r2SCAN run on NbMoPt2 [Pmm2] finished: heat of formation = -0.53 eV atom⁻¹